(10-10)-oriented wurtzite copper monochloride surface (P6_3mc), 16.6 Å thick layer by r2SCAN => E_vac − E_VBM 5.30 eV
rhombohedral GST-124 (GeSb2Te4) (R3m), 2D sheet, 2-layer by r²SCAN+rVV10 (remark: doubtful) => E_vac − E_VBM 4.21 eV
KMgBi (P4/nmm), (100) surface, 9.7 Å film by PBE => E_vac − E_VBM 3.40 eV
monoclinic ordered GaTe0.25Se0.75 (Cm), 2D sheet, 2-layer by PBE+D3 => E_vac − E_VBM 4.91 eV
(0 1 0)-oriented monoclinic KO3Cl surface (P2_1/m), 8.4 Å thick layer by PBEsol+D3(BJ) => E_vac − E_VBM 6.67 eV
ordered Zr0.5Ti0.5O2, slab cut parallel to the (100) plane, around 8 angstroms thick, outermost oxygen swapped out for selenium by HSE06 => E_vac − E_VBM 7.79 eV
Al5GaN6, slab cut parallel to the (10-10) plane, approximately 9 Å in thickness, {11-20}-oriented in the parent hexagonal frame, indium in place of the outermost aluminum by PBEsol => E_vac − E_VBM 5.20 eV
ordered SnS1.5Se0.5, Zr_Sn (next to 5 S and 1 Se) in a sheet, 1 out of 12 by LDA => E_vac − E_VBM 6.30 eV
monoclinic ordered SnS0.5Se1.5 (P2_1/m), 2D sheet, 3-layer by PBEsol+D3(BJ) (remark: doubtful) => E_vac − E_VBM 6.12 eV
lead monosulfide (PbS), 2D sheet by HSE06@PBE => E_vac − E_VBM 4.79 eV
(11-20)-oriented rhombohedral ordered Cs0.5K0.5Br surface (R-3m), 5.0 Å thick layer by HSE06@PBE => E_vac − E_VBM 6.55 eV
2H-stannic sulfide, 2D sheet, 3-layer by r²SCAN+D3(BJ) => E_vac − E_VBM 6.98 eV; vs measured: SnS2 (P-3m1): ionisation energy = 6.44 eV (single crystal, 300 K, slight surface contamination, possible band bending, XPS)
(0 0 1)-oriented monoclinic LuGaO3 surface (C2/m), 6.0 Å thick layer by PBE+D3(BJ) => E_vac − E_VBM 6.42 eV
lautite (CuAsS) (Pnma), (1 0 0) face, 22.9 Å thick layer by PBE => E_vac − E_VBM 4.33 eV
diantimony triselenide (Sb2Se3), 2D sheet by PBE => E_vac − E_VBM 5.50 eV
(11-20)-oriented CuPt-type In0.5Ga0.5As surface, 10.6 Å thick layer by PBE => E_vac − E_VBM 4.89 eV
hexagonal carborundum (SiC) (P-6m2), 2D sheet, 2-layer by LAK (remark: doubtful) => E_vac − E_VBM 5.36 eV; vs measured: SiC (phase not stated): ionisation energy = 6.46 eV (p-type; sum of electron affinity and band gap)
GaAlN2 (R3m), (11-20) surface, 7.9 Å film by HSE06@PBE => E_vac − E_VBM 6.49 eV
K2PtC2 (P-3m1), (11-20) surface, 7.8 Å film by HSE06@PBE => E_vac − E_VBM 3.36 eV
(1 1 0)-oriented alpha-ytterbium(II) hydride surface, 7.4 Å thick layer by HSE06 (remark: 4f levels left out) => E_vac − E_VBM 5.23 eV
orthorhombic ditantalum pentoxide (Ta2O5) (Cmmm), (0 1 0) face, 19.5 Å thick layer by PBEsol => E_vac − E_VBM 5.64 eV
(1 0 0)-oriented tetragonal Na3AsSe4 surface (P-42_1c), 11.1 Å thick layer by PBE => E_vac − E_VBM 5.56 eV
3R-molybdenum(IV) selenide, 2D sheet, 2-layer by optB88-vdW => E_vac − E_VBM 5.24 eV
ordered Bi2Se0.5Te2.5, V_Te⁰ (site 1 of 3) in a sheet, cell size N_atoms = 20 by PBE (remark: doubtful) => E_vac − E_VBM 4.78 eV